Within rev-vdW-DF2//r2SCAN+rVV10, the reaction O-SiHMe2* + H2O → O-SiMe2(OH)* + H2 (co-reactant's ligand exchange; following O-H* + SiH2Me2 → O-SiHMe2* + H2; the grafted Si is bonded to one O of the surface) on OH-terminated amorphous SiO2 (4.1 OH/nm²) (1.45 nm² cell) (remark: r2SCAN+rVV10 missed its lab check on barriers; one patch of a glass that a learned potential made) is found to have a forward reaction barrier from the adsorbed state of 1.27 eV, an ETS − E(separated reactants) of 0.79 eV and a reverse barrier from the adsorbed products of 2.08 eV.

The etch step (*Si)2(*SiH)SiH + I(g) → (*Si)2(*SiH)Si• + HI(g) (I• taking H) on silicon (100) surface in the 2×1 reconstruction with one hydrogen atom at each end of every dimer (1.18 nm² cell) was studied in r2SCAN+rVV10 (remark: this method missed its lab check on barriers; a lower path may exist; semilocal DFT tends to lower or remove radicals' barriers; the products lie above the transition state; the saddle covers only part of the step), where its ΔE‡ relative to the adsorbed reactants equals 0.07 eV and its max(E_later − E_earlier) over all pairs of states on the reaction pathway, desorption included equals 0.62 eV.

Within ωB97M-V//r2SCAN+rVV10, the reaction [C5H7O2]* + Hf(OtBu)4 → OtBu* + [C5H7O2]Hf(OtBu)3 (Hf(OtBu)4 = tetrakis(tert-butoxo)hafnium) at a full inhibitor layer of acetylacetone (enol) (bound by Hacac + NH2* → C5H7O2* + NH3; 3.4 per nm²), less one molecule per cell, on amorphous Si3N4 with 4.3 NH2 and 4.3 NH per nm² (1.16 nm² cell) (remark: not checked against measurements; crowded by its periodic images; from a constrained structure, not a true saddle; its edge-sharing tetrahedra may be unusually reactive; one patch of a glass that a learned potential made; the slab has a lower form) is found to have a transition-state energy relative to the adsorbed state of 4.85 eV.

The reaction SiH2Cl2(g) → SiH2Cl* + Cl* (dissociative adsorption) at two bonded surface atoms (bare Ge and bare Ge) on otherwise H-terminated Si(110) (1.25 nm² cell) was studied in HSE06-D3(BJ)//r2SCAN+rVV10 with a ωB97M-V cluster correction (remark: r2SCAN+rVV10 missed its lab check on barriers), where its forward reaction barrier from the adsorbed state equals 0.47 eV, its ETS − E(separated reactants) equals -0.01 eV, its Ea,rev equals 1.74 eV and its overall energy barrier (largest rise from any state to a later one) equals 0.47 eV.

The reaction O-H* + Hf(OtBu)4 → O-Hf(OtBu)3* + tBuOH (Hf(OtBu)4 = tetrakis(tert-butoxo)hafnium) at a full inhibitor layer of acetylacetone (enol) (bound by Hacac + OH* → C5H7O2* + H2O; 3.3 per nm²), less one molecule per cell, on a-HfO2 with a surface OH coverage of 6.7 per nm² (1.19 nm² cell) was studied in ωB97M-V//r2SCAN+rVV10 (remark: not checked against measurements; a surface atom is drawn up, over an unknown barrier; an unconfirmed saddle; crowded by its periodic images; one patch of a glass that a learned potential made), where its transition-state energy relative to the adsorbed state equals 2.05 eV.

The reaction SiMe3(NMe2) → SiMe3* + NMe2* (SiMe3(NMe2) = (dimethylamino)trimethylsilane) on a-Al2O3 with a surface OH coverage of 7.2 per nm² (1.11 nm² cell) was studied in r2SCAN+rVV10 (remark: this method missed its lab check on barriers; one patch of a glass that a learned potential made; the slab has a lower form), where its transition-state energy relative to the adsorbed state equals 1.39 eV and its energy of the transition state with respect to the separated reactants equals 0.20 eV.